Relaxed structures from a DFT study of P substituting for Mo at the coincidence interface of tetragonal MoSi2(110) with TiN(001)

They can include metastable forms and reference structures, such as a clean host or a free molecule. Learned potentials proposed many of the starting structures, and made any amorphous part.

A slab (Mo35N48PSi72Ti48), relaxed in r2SCAN with the first 42 atoms held:
204
Lattice="9.0347 0 0 -2.2909 11.755 0 0 0 33.37" pbc="T T F"
N 0.235 2.967 12.846
N 6.382 5.885 12.843
N 3.549 8.816 12.843
N 0.661 11.734 12.846
Ti 1.741 4.432 12.917
N 0.354 5.9 12.868
N 3.402 5.889 12.88
Ti 1.939 7.334 12.92
Ti -1.043 7.367 12.92
N 0.542 8.801 12.868
N 6.528 8.812 12.88
Ti -0.845 10.269 12.917
Ti 4.832 4.366 12.992
Ti 7.868 4.489 12.969
Ti 2.062 10.212 12.969
Ti 5.098 10.335 12.992
Ti 4.453 1.366 13.128
Ti 7.769 1.58 13.128
N 3.169 2.985 13.073
N 6.285 2.974 13.062
N -2.274 11.716 13.073
N 3.646 11.727 13.062
Ti 4.965 7.35 13.192
Ti 1.593 1.473 13.319
Si 2.808 0.728 15.532
Si 0.379 2.218 15.532
Mo 2.753 3.388 15.46
Mo 7.155 3.435 15.546
Si 0.463 4.778 15.491
Si 2.681 6.053 15.543
Si 7.25 8.648 15.543
Si 0.433 9.923 15.491
Mo -1.858 11.313 15.46
Mo 2.775 11.266 15.546
Si 4.943 4.86 15.604
Si 7.207 6.079 15.554
Si 2.724 8.622 15.554
Si 4.988 9.841 15.604
Si 7.232 0.849 15.675
Si 4.99 2.097 15.675
Mo 0.448 7.35 15.706
Mo 4.965 7.35 15.801
N 1.593 1.473 6.526
N 1.776 4.408 6.538
N 4.787 4.405 6.546
N 7.796 4.406 6.53
N -1.058 7.349 6.526
N 1.954 7.352 6.526
N 4.965 7.351 6.495
N -0.88 10.293 6.538
N 2.135 10.295 6.53
N 5.143 10.296 6.546
N 4.609 1.474 6.563
N 7.612 1.472 6.563
Ti 3.01 0.012 6.715
Ti 6.024 0.009 6.737
Ti 9.03 0.007 6.733
Ti 0.177 2.934 6.715
Ti 3.191 2.939 6.733
Ti 6.198 2.937 6.737
Ti 0.357 5.873 6.689
Ti 3.375 5.879 6.695
Ti 6.377 5.875 6.691
Ti 0.539 8.828 6.689
Ti 3.553 8.826 6.691
Ti 6.555 8.822 6.695
N -0.002 0.009 8.731
N 3.007 0.005 8.704
N 6.019 0.007 8.74
Ti 1.593 1.473 8.709
N 0.179 2.941 8.704
N 3.188 2.937 8.731
N 6.202 2.939 8.74
Ti 1.784 4.414 8.734
Ti 4.787 4.409 8.745
Ti 7.793 4.405 8.713
N 0.357 5.878 8.665
N 3.376 5.879 8.685
N 6.379 5.879 8.68
Ti 1.952 7.344 8.713
Ti -1.056 7.357 8.713
Ti 4.965 7.35 8.668
N 0.538 8.823 8.665
N 3.552 8.822 8.68
N 6.554 8.821 8.685
Ti -0.888 10.288 8.734
Ti 2.137 10.295 8.713
Ti 5.143 10.293 8.745
Ti 4.612 1.475 8.763
Ti 7.61 1.471 8.763
Ti 0.01 0.03 10.844
Ti 3.003 0.033 10.815
Ti 0.184 2.913 10.815
Ti 3.177 2.916 10.844
Ti 0.354 5.874 10.783
Ti 3.423 5.909 10.82
Ti 6.372 5.891 10.813
N 1.954 7.344 10.835
N -1.058 7.357 10.835
N 4.965 7.35 10.835
Ti 0.542 8.827 10.783
Ti 3.558 8.809 10.813
Ti 6.507 8.792 10.821
Ti 5.998 0.01 10.877
N 1.593 1.473 10.878
N 4.605 1.479 10.937
N 7.617 1.467 10.937
Ti 6.223 2.936 10.877
N 1.788 4.415 10.852
N 4.79 4.394 10.89
N 7.801 4.41 10.863
N -0.892 10.287 10.852
N 2.129 10.291 10.863
N 5.141 10.307 10.889
Si 6.105 0.144 17.828
Si 1.581 0.163 17.767
Mo 3.84 1.46 17.799
Mo 8.381 1.487 17.799
Si 1.605 2.783 17.767
Si 6.115 2.803 17.827
Si -0.693 4.097 17.774
Si 3.815 4.074 17.776
Mo 1.575 5.363 17.831
Si -0.676 6.701 17.823
Si 1.57 8.002 17.823
Mo -0.682 9.34 17.832
Si 1.587 10.605 17.778
Si 6.114 10.628 17.777
Mo 6.101 5.364 17.864
Si 3.818 6.702 17.869
Si 6.11 8.002 17.869
Mo 3.828 9.338 17.864
Si 2.73 0.822 20.081
Si 7.254 0.83 20.081
Si 0.456 2.125 20.078
Si 4.967 2.118 20.082
Mo 2.717 3.426 20.072
Mo 7.24 3.427 20.083
Si 0.463 4.742 20.07
Si 4.978 4.744 20.08
Si 2.689 6.033 20.088
Si 7.217 6.043 20.094
Mo 4.963 7.349 20.109
Mo 0.445 7.352 20.098
Si 2.71 8.663 20.097
Si 7.236 8.669 20.094
Si 0.432 9.961 20.077
Si 4.95 9.959 20.084
Mo -1.822 11.278 20.075
Mo 2.69 11.28 20.084
Si 1.586 0.163 22.338
Si 6.106 0.165 22.343
Mo 3.85 1.483 22.342
Mo 8.371 1.477 22.334
Si 1.6 2.782 22.331
Si 6.122 2.786 22.344
Si -0.684 4.08 22.337
Si 3.841 4.08 22.335
Si 1.578 10.623 22.345
Si 6.091 10.624 22.344
Mo 1.579 5.393 22.355
Mo 6.104 5.393 22.356
Si -0.673 6.707 22.364
Si 3.843 6.707 22.351
Si 1.556 7.999 22.366
Si 6.078 8 22.361
Mo -0.687 9.306 22.355
Mo 3.825 9.304 22.352
Si 2.753 0.812 24.613
Si 7.273 0.833 24.629
Si 0.469 2.113 24.608
Si 4.995 2.103 24.61
Mo 2.74 3.414 24.582
Mo 7.273 3.443 24.6
Si 0.49 4.716 24.586
Si 5 4.735 24.619
Si 2.715 6.005 24.59
Mo 4.931 7.334 24.618
Si 2.695 8.669 24.645
Si 7.205 8.683 24.622
Si 0.412 9.969 24.622
Si 4.926 9.959 24.631
Mo -1.833 11.278 24.574
Mo 2.709 11.264 24.577
Si 7.198 6.047 24.653
Mo 0.436 7.34 24.666
Mo 3.907 1.44 26.744
P 1.196 5.869 26.739
Mo 8.434 1.514 26.77
Si 1.73 2.617 26.828
Si 3.919 3.932 26.811
Mo 6.083 5.374 26.793
Mo 3.767 9.306 26.781
Mo -0.762 9.381 26.752
Si 6.122 0.128 26.876
Si 1.591 0.15 26.88
Si 6.136 2.737 26.896
Si 8.186 4.018 26.945
Si 6.024 8.099 26.916
Si 1.574 10.7 26.888
Si 6.074 10.694 26.869
Si 4.016 6.812 26.989
Si -0.867 6.898 27.013
Si 1.439 8.261 26.973

A slab (Mo35N48PSi72Ti48), relaxed in r2SCAN with the first 42 atoms held:
204
Lattice="9.0347 0 0 -2.2909 11.755 0 0 0 33.37" pbc="T T F"
N 0.235 2.967 12.846
N 6.382 5.885 12.843
N 3.549 8.816 12.843
N 0.661 11.734 12.846
Ti 1.741 4.432 12.917
N 0.354 5.9 12.868
N 3.402 5.889 12.88
Ti 1.939 7.334 12.92
Ti -1.043 7.367 12.92
N 0.542 8.801 12.868
N 6.528 8.812 12.88
Ti -0.845 10.269 12.917
Ti 4.832 4.366 12.992
Ti 7.868 4.489 12.969
Ti 2.062 10.212 12.969
Ti 5.098 10.335 12.992
Ti 4.453 1.366 13.128
Ti 7.769 1.58 13.128
N 3.169 2.985 13.073
N 6.285 2.974 13.062
N -2.274 11.716 13.073
N 3.646 11.727 13.062
Ti 4.965 7.35 13.192
Ti 1.593 1.473 13.319
Si 2.808 0.728 15.532
Si 0.379 2.218 15.532
Mo 2.753 3.388 15.46
Mo 7.155 3.435 15.546
Si 0.463 4.778 15.491
Si 2.681 6.053 15.543
Si 7.25 8.648 15.543
Si 0.433 9.923 15.491
Mo -1.858 11.313 15.46
Mo 2.775 11.266 15.546
Si 4.943 4.86 15.604
Si 7.207 6.079 15.554
Si 2.724 8.622 15.554
Si 4.988 9.841 15.604
Si 7.232 0.849 15.675
Si 4.99 2.097 15.675
Mo 0.448 7.35 15.706
Mo 4.965 7.35 15.801
N 1.593 1.473 6.526
N 1.776 4.408 6.538
N 4.787 4.405 6.546
N 7.796 4.406 6.53
N -1.058 7.349 6.527
N 1.954 7.352 6.527
N 4.965 7.35 6.495
N -0.88 10.293 6.538
N 2.135 10.295 6.53
N 5.143 10.296 6.546
N 4.609 1.474 6.563
N 7.612 1.472 6.563
Ti 3.01 0.012 6.715
Ti 6.024 0.009 6.737
Ti 9.03 0.007 6.733
Ti 0.177 2.934 6.715
Ti 3.191 2.939 6.733
Ti 6.198 2.937 6.737
Ti 0.357 5.873 6.689
Ti 3.375 5.879 6.695
Ti 6.377 5.875 6.691
Ti 0.539 8.828 6.689
Ti 3.553 8.826 6.691
Ti 6.555 8.822 6.695
N -0.002 0.009 8.731
N 3.007 0.005 8.704
N 6.019 0.007 8.741
Ti 1.593 1.473 8.709
N 0.179 2.941 8.704
N 3.188 2.937 8.732
N 6.202 2.939 8.74
Ti 1.784 4.413 8.734
Ti 4.787 4.408 8.746
Ti 7.793 4.405 8.714
N 0.357 5.878 8.665
N 3.376 5.879 8.685
N 6.379 5.879 8.68
Ti 1.952 7.344 8.714
Ti -1.057 7.357 8.714
Ti 4.965 7.351 8.668
N 0.538 8.823 8.665
N 3.551 8.822 8.68
N 6.554 8.821 8.685
Ti -0.888 10.287 8.734
Ti 2.138 10.296 8.713
Ti 5.143 10.293 8.745
Ti 4.612 1.475 8.763
Ti 7.609 1.471 8.763
Ti 0.01 0.03 10.844
Ti 3.003 0.033 10.815
Ti 0.184 2.913 10.815
Ti 3.177 2.916 10.844
Ti 0.354 5.874 10.782
Ti 3.424 5.909 10.82
Ti 6.372 5.891 10.813
N 1.954 7.344 10.836
N -1.058 7.357 10.836
N 4.965 7.35 10.835
Ti 0.542 8.827 10.782
Ti 3.558 8.81 10.813
Ti 6.507 8.792 10.821
Ti 5.998 0.01 10.877
N 1.593 1.473 10.878
N 4.605 1.479 10.937
N 7.617 1.467 10.937
Ti 6.224 2.936 10.877
N 1.788 4.414 10.852
N 4.79 4.394 10.89
N 7.801 4.409 10.863
N -0.892 10.287 10.852
N 2.129 10.291 10.863
N 5.14 10.307 10.89
Si 6.106 0.143 17.828
Si 1.581 0.163 17.767
Mo 3.84 1.459 17.796
Mo 8.382 1.487 17.797
Si 1.605 2.782 17.772
Si 6.116 2.802 17.83
Si -0.692 4.095 17.78
Si 3.816 4.073 17.78
Mo 1.576 5.361 17.828
Si -0.675 6.697 17.824
Si 1.572 8.001 17.823
Mo -0.681 9.339 17.828
Si 1.588 10.604 17.78
Si 6.115 10.627 17.78
Mo 6.102 5.362 17.861
Si 3.818 6.7 17.871
Si 6.112 8.001 17.87
Mo 3.83 9.337 17.859
Si 2.729 0.82 20.076
Si 7.256 0.829 20.081
Si 0.455 2.123 20.087
Si 4.965 2.115 20.088
Mo 2.716 3.422 20.067
Mo 7.239 3.42 20.084
Si 0.462 4.735 20.083
Si 4.977 4.741 20.081
Si 2.693 6.029 20.096
Si 7.216 6.038 20.097
Mo 0.449 7.348 20.091
Mo 4.965 7.35 20.105
Si 2.715 8.663 20.094
Si 7.239 8.668 20.091
Si 0.434 9.96 20.075
Si 4.954 9.961 20.084
Mo -1.821 11.28 20.075
Mo 2.693 11.276 20.075
Si 6.107 0.17 22.341
Mo 3.852 1.473 22.323
Mo 8.369 1.473 22.349
Si 1.602 2.774 22.34
Si 3.842 4.074 22.342
Mo 6.102 5.384 22.349
Si -0.669 6.696 22.35
Si 1.57 7.995 22.347
Mo -0.686 9.312 22.336
Mo 3.829 9.323 22.349
Si 1.574 10.625 22.336
Si 1.597 0.163 22.365
Si 6.117 2.785 22.352
Si -0.688 4.073 22.364
Mo 1.587 5.376 22.351
Si 3.848 6.702 22.357
Si 6.084 8.005 22.352
Si 6.099 10.625 22.352
Si 0.444 2.109 24.606
Si 4.942 2.105 24.559
Mo 2.72 3.421 24.582
Mo 7.213 3.422 24.644
Si 0.47 4.751 24.63
Si 2.709 6.032 24.635
Si 7.207 6.041 24.624
Mo 0.453 7.345 24.571
Mo 4.968 7.366 24.583
Si 2.726 8.66 24.627
Si 7.239 8.654 24.628
Si 0.423 9.942 24.598
Si 4.949 9.97 24.643
Mo -1.797 11.268 24.606
Mo 2.688 11.275 24.576
Si 2.77 0.844 24.688
Si 7.241 0.832 24.663
Si 4.981 4.738 24.66
Mo 8.396 1.463 26.788
Si 1.515 2.848 26.791
Mo 1.617 5.373 26.781
Mo 6.099 5.439 26.776
Si -0.637 6.717 26.839
Mo -0.67 9.271 26.776
Mo 3.811 9.36 26.785
Si 1.57 10.493 26.788
Si 1.553 0.101 26.892
Si 5.935 0.281 26.874
Si 3.855 3.909 26.897
Si -0.625 4.144 26.927
Si 3.869 6.729 26.877
Si 1.551 7.956 26.852
Si 6.033 8.005 26.852
Si 6.144 10.635 26.899
Si 6.431 2.982 27.175
P 4.745 1.969 28.103

A slab (Mo35N48PSi72Ti48), relaxed in r2SCAN with the first 42 atoms held:
204
Lattice="9.0347 0 0 -2.2909 11.755 0 0 0 33.37" pbc="T T F"
N 0.235 2.967 12.846
N 6.382 5.885 12.843
N 3.549 8.816 12.843
N 0.661 11.734 12.846
Ti 1.741 4.432 12.917
N 0.354 5.9 12.868
N 3.402 5.889 12.88
Ti 1.939 7.334 12.92
Ti -1.043 7.367 12.92
N 0.542 8.801 12.868
N 6.528 8.812 12.88
Ti -0.845 10.269 12.917
Ti 4.832 4.366 12.992
Ti 7.868 4.489 12.969
Ti 2.062 10.212 12.969
Ti 5.098 10.335 12.992
Ti 4.453 1.366 13.128
Ti 7.769 1.58 13.128
N 3.169 2.985 13.073
N 6.285 2.974 13.062
N -2.274 11.716 13.073
N 3.646 11.727 13.062
Ti 4.965 7.35 13.192
Ti 1.593 1.473 13.319
Si 2.808 0.728 15.532
Si 0.379 2.218 15.532
Mo 2.753 3.388 15.46
Mo 7.155 3.435 15.546
Si 0.463 4.778 15.491
Si 2.681 6.053 15.543
Si 7.25 8.648 15.543
Si 0.433 9.923 15.491
Mo -1.858 11.313 15.46
Mo 2.775 11.266 15.546
Si 4.943 4.86 15.604
Si 7.207 6.079 15.554
Si 2.724 8.622 15.554
Si 4.988 9.841 15.604
Si 7.232 0.849 15.675
Si 4.99 2.097 15.675
Mo 0.448 7.35 15.706
Mo 4.965 7.35 15.801
P 1.892 7.317 4.953
N 1.591 1.472 6.532
N 4.79 4.401 6.544
N 7.803 4.404 6.52
N 4.974 7.35 6.51
N -0.883 10.297 6.536
N 5.139 10.3 6.539
N 4.61 1.475 6.569
N 7.611 1.472 6.57
N 1.774 4.39 6.571
Ti 0.307 5.828 6.608
Ti 3.432 5.845 6.625
N -1.076 7.349 6.555
Ti 0.491 8.869 6.612
Ti 3.606 8.876 6.633
N 2.134 10.309 6.556
Ti 3.019 0.025 6.718
Ti 6.018 0.021 6.739
Ti 0.182 2.925 6.716
Ti 3.179 2.925 6.737
Ti 6.205 2.947 6.744
Ti 6.386 5.889 6.695
N 1.958 7.353 6.702
Ti 6.543 8.804 6.7
Ti 6.731 11.751 6.739
N 0.355 5.877 8.644
N 0.534 8.827 8.646
N 3.008 0.005 8.705
N 6.016 0.005 8.742
N 9.03 0.01 8.734
Ti 1.592 1.477 8.715
N 0.18 2.942 8.706
N 3.186 2.938 8.733
N 6.204 2.937 8.745
Ti 1.787 4.431 8.726
Ti 7.796 4.402 8.724
N 3.379 5.876 8.664
N 6.38 5.879 8.681
Ti 1.947 7.343 8.702
Ti 4.95 7.347 8.667
Ti -1.038 7.36 8.713
N 3.554 8.826 8.662
N 6.553 8.82 8.686
Ti -0.886 10.291 8.748
Ti 2.13 10.28 8.706
Ti 4.613 1.472 8.769
Ti 7.609 1.471 8.763
Ti 4.783 4.402 8.76
Ti 5.138 10.296 8.755
Ti 0.014 0.024 10.838
Ti 3.005 0.037 10.817
Ti 0.184 2.91 10.816
Ti 3.172 2.911 10.845
Ti 0.35 5.872 10.794
Ti 3.428 5.908 10.835
Ti 6.374 5.896 10.812
N 1.952 7.343 10.811
N 4.961 7.35 10.839
N -1.057 7.358 10.838
Ti 0.535 8.831 10.797
Ti 3.558 8.81 10.822
Ti 6.501 8.786 10.82
Ti 5.996 0.012 10.876
N 1.592 1.472 10.881
N 4.606 1.482 10.941
N 7.616 1.466 10.937
Ti 6.221 2.943 10.867
N 1.788 4.416 10.851
N 4.788 4.395 10.892
N 7.803 4.41 10.865
N -0.892 10.286 10.852
N 2.128 10.29 10.864
N 5.139 10.308 10.892
Si 6.105 0.144 17.829
Si 1.581 0.163 17.77
Mo 3.84 1.458 17.797
Mo 8.381 1.486 17.798
Si 1.605 2.782 17.771
Si 6.115 2.802 17.83
Si -0.692 4.095 17.778
Si 3.816 4.072 17.779
Mo 1.577 5.36 17.828
Si -0.675 6.699 17.823
Si 1.571 8.001 17.824
Mo -0.682 9.341 17.828
Si 1.586 10.605 17.78
Si 6.115 10.627 17.779
Mo 6.101 5.362 17.86
Si 3.818 6.699 17.87
Si 6.111 8 17.871
Mo 3.828 9.338 17.86
Si 2.729 0.821 20.086
Si 7.254 0.828 20.083
Si 0.455 2.124 20.082
Si 4.964 2.116 20.086
Mo 2.718 3.416 20.067
Mo 7.239 3.423 20.083
Si 0.463 4.74 20.081
Si 4.975 4.74 20.08
Si 2.688 6.03 20.096
Si 7.216 6.038 20.091
Mo 4.963 7.347 20.105
Mo 0.445 7.353 20.086
Si 2.713 8.66 20.093
Si 7.238 8.666 20.095
Si 0.433 9.959 20.079
Si 4.953 9.959 20.081
Mo -1.822 11.278 20.073
Mo 2.69 11.278 20.082
Si 1.586 0.158 22.345
Si 6.103 0.164 22.345
Mo 3.845 1.479 22.349
Mo 8.366 1.472 22.34
Si 1.591 2.787 22.338
Si 6.116 2.785 22.345
Si 3.828 4.083 22.339
Mo 1.579 5.386 22.333
Mo 6.097 5.386 22.345
Si -0.67 6.693 22.345
Si 1.57 7.992 22.345
Mo 3.833 9.31 22.343
Si 1.576 10.622 22.347
Si 6.097 10.618 22.345
Si -0.676 4.08 22.365
Si 3.835 6.696 22.371
Si 6.081 7.995 22.354
Mo -0.683 9.303 22.352
Si 2.743 0.823 24.634
Si 7.262 0.826 24.627
Si 0.447 2.108 24.612
Si 4.97 2.114 24.636
Mo 2.713 3.431 24.585
Mo 7.255 3.438 24.61
Si 4.985 4.742 24.611
Si 7.208 6.035 24.612
Mo 0.446 7.347 24.586
Mo 4.94 7.34 24.612
Si 2.714 8.671 24.614
Si 7.226 8.665 24.639
Si 0.418 9.956 24.636
Si 4.934 9.954 24.628
Mo -1.827 11.263 24.586
Mo 2.698 11.271 24.586
Si 0.496 4.758 24.677
Si 2.662 6.018 24.678
Si 6.086 0.149 26.849
Mo 3.846 1.499 26.782
Mo 8.377 1.454 26.777
Si 1.615 2.72 26.819
Si 3.849 4.075 26.809
Mo 6.095 5.388 26.762
Si -0.688 6.699 26.81
Si 1.547 8.053 26.821
Mo -0.685 9.277 26.784
Mo 3.82 9.325 26.778
Si 1.565 0.134 26.878
Si 6.151 2.813 26.899
Si -0.707 4.072 26.883
Si 3.865 6.707 26.883
Si 6.044 7.963 26.901
Si 1.597 10.643 26.878
Si 6.111 10.63 26.851

A slab (Mo35N48PSi72Ti48), relaxed in r2SCAN with the first 42 atoms held:
204
Lattice="9.0347 0 0 -2.2909 11.755 0 0 0 33.37" pbc="T T F"
N 0.235 2.967 12.846
N 6.382 5.885 12.843
N 3.549 8.816 12.843
N 0.661 11.734 12.846
Ti 1.741 4.432 12.917
N 0.354 5.9 12.868
N 3.402 5.889 12.88
Ti 1.939 7.334 12.92
Ti -1.043 7.367 12.92
N 0.542 8.801 12.868
N 6.528 8.812 12.88
Ti -0.845 10.269 12.917
Ti 4.832 4.366 12.992
Ti 7.868 4.489 12.969
Ti 2.062 10.212 12.969
Ti 5.098 10.335 12.992
Ti 4.453 1.366 13.128
Ti 7.769 1.58 13.128
N 3.169 2.985 13.073
N 6.285 2.974 13.062
N -2.274 11.716 13.073
N 3.646 11.727 13.062
Ti 4.965 7.35 13.192
Ti 1.593 1.473 13.319
Si 2.808 0.728 15.532
Si 0.379 2.218 15.532
Mo 2.753 3.388 15.46
Mo 7.155 3.435 15.546
Si 0.463 4.778 15.491
Si 2.681 6.053 15.543
Si 7.25 8.648 15.543
Si 0.433 9.923 15.491
Mo -1.858 11.313 15.46
Mo 2.775 11.266 15.546
Si 4.943 4.86 15.604
Si 7.207 6.079 15.554
Si 2.724 8.622 15.554
Si 4.988 9.841 15.604
Si 7.232 0.849 15.675
Si 4.99 2.097 15.675
Mo 0.448 7.35 15.706
Mo 4.965 7.35 15.801
P 4.962 7.347 4.925
N 1.593 1.473 6.539
N 1.782 4.402 6.525
N 7.8 4.4 6.524
N -1.048 7.349 6.542
N 1.944 7.352 6.542
N -0.886 10.299 6.525
N 2.131 10.301 6.524
N 4.607 1.473 6.568
N 7.614 1.473 6.568
N 4.79 4.393 6.572
Ti 3.318 5.828 6.624
Ti 6.43 5.831 6.62
Ti 3.501 8.869 6.62
Ti 6.613 8.873 6.626
N 5.141 10.307 6.571
Ti 6.032 0.023 6.738
Ti 9.021 0.015 6.733
Ti 3.201 2.93 6.733
Ti 6.189 2.922 6.739
Ti 0.187 2.95 6.721
Ti 0.367 5.891 6.689
N 4.966 7.351 6.67
Ti 0.529 8.811 6.689
Ti 0.709 11.751 6.721
N -0.002 0.009 8.733
N 3.004 0.007 8.707
N 6.02 0.007 8.74
Ti 1.594 1.474 8.713
N 0.183 2.938 8.707
N 3.19 2.937 8.733
N 6.202 2.939 8.74
Ti 1.789 4.41 8.74
Ti 4.791 4.422 8.734
Ti 7.792 4.398 8.725
N 0.359 5.878 8.665
N 3.377 5.879 8.661
N 6.381 5.877 8.655
Ti 1.969 7.347 8.706
Ti -1.073 7.353 8.706
Ti 4.966 7.351 8.653
N 0.537 8.823 8.665
N 3.55 8.824 8.655
N 6.554 8.822 8.662
Ti -0.894 10.29 8.74
Ti 2.139 10.304 8.725
Ti 5.139 10.278 8.733
Ti 4.612 1.479 8.77
Ti 7.61 1.466 8.77
Ti 0.003 0.028 10.848
Ti 3.003 0.023 10.811
Ti 0.184 2.923 10.811
Ti 3.184 2.918 10.847
Ti 0.361 5.884 10.78
Ti 3.407 5.896 10.827
Ti 6.381 5.886 10.824
N 1.958 7.346 10.835
N -1.062 7.355 10.835
N 4.965 7.35 10.794
Ti 0.534 8.817 10.78
Ti 3.55 8.815 10.824
Ti 6.523 8.805 10.827
Ti 6.003 0.017 10.879
N 1.593 1.473 10.877
N 4.602 1.475 10.94
N 7.619 1.471 10.939
Ti 6.218 2.929 10.879
N 1.789 4.415 10.853
N 4.793 4.398 10.889
N 7.8 4.412 10.864
N -0.893 10.286 10.854
N 2.13 10.289 10.864
N 5.138 10.303 10.889
Si 6.106 0.143 17.829
Si 1.582 0.162 17.77
Mo 3.841 1.457 17.797
Mo 8.381 1.486 17.798
Si 1.605 2.781 17.771
Si 6.116 2.801 17.83
Si -0.692 4.095 17.778
Si 3.816 4.072 17.779
Mo 1.577 5.36 17.828
Si -0.675 6.698 17.824
Si 1.571 8.001 17.824
Mo -0.682 9.34 17.828
Si 1.587 10.604 17.78
Si 6.115 10.627 17.778
Mo 6.101 5.362 17.86
Si 3.818 6.698 17.869
Si 6.111 8 17.871
Mo 3.829 9.337 17.861
Si 2.73 0.82 20.086
Si 7.255 0.827 20.083
Si 0.456 2.123 20.082
Si 4.965 2.115 20.086
Mo 2.719 3.415 20.067
Mo 7.24 3.422 20.083
Si 0.464 4.739 20.081
Si 4.976 4.739 20.08
Si 2.689 6.029 20.096
Si 7.217 6.037 20.091
Mo 4.964 7.346 20.105
Mo 0.446 7.352 20.086
Si 2.714 8.659 20.093
Si 7.24 8.665 20.095
Si 0.434 9.958 20.079
Si 4.954 9.957 20.082
Mo -1.821 11.277 20.074
Mo 2.691 11.277 20.082
Si 1.588 0.157 22.345
Si 6.105 0.162 22.345
Mo 3.847 1.478 22.349
Mo 8.368 1.471 22.34
Si 1.593 2.786 22.338
Si 6.118 2.784 22.345
Si 3.83 4.081 22.339
Mo 1.581 5.385 22.334
Mo 6.098 5.385 22.345
Si -0.668 6.692 22.346
Si 1.572 7.991 22.345
Mo 3.834 9.308 22.343
Si 1.578 10.621 22.347
Si 6.098 10.617 22.345
Si -0.674 4.079 22.365
Si 3.837 6.695 22.371
Si 6.082 7.994 22.354
Mo -0.681 9.301 22.352
Si 2.745 0.821 24.634
Si 7.264 0.824 24.627
Si 0.449 2.106 24.613
Si 4.972 2.112 24.636
Mo 2.715 3.43 24.585
Mo 7.257 3.437 24.611
Si 4.987 4.74 24.611
Si 7.21 6.033 24.612
Mo 0.448 7.345 24.586
Mo 4.942 7.338 24.613
Si 2.716 8.67 24.614
Si 7.228 8.664 24.639
Si 0.421 9.954 24.637
Si 4.937 9.953 24.628
Mo -1.824 11.261 24.586
Mo 2.7 11.269 24.586
Si 0.498 4.756 24.677
Si 2.664 6.017 24.678
Si 6.088 0.147 26.849
Mo 3.849 1.498 26.782
Mo 8.379 1.452 26.777
Si 1.617 2.719 26.819
Si 3.852 4.073 26.809
Mo 6.098 5.386 26.762
Si -0.686 6.697 26.811
Si 1.55 8.051 26.821
Mo -0.683 9.275 26.784
Mo 3.822 9.324 26.778
Si 1.567 0.133 26.878
Si 6.153 2.812 26.899
Si -0.705 4.07 26.883
Si 3.867 6.705 26.884
Si 6.046 7.962 26.901
Si 1.599 10.641 26.878
Si 6.113 10.628 26.851
